First-principles data

compound, symmetry, theory, result
half-Heusler TaPtGa, -, HSE06, theoretical band-gap energy 1.65 eV
KInH₃, "Pm3̄m, cubic", r2SCAN, volume per atom 15.0 Å³ per atom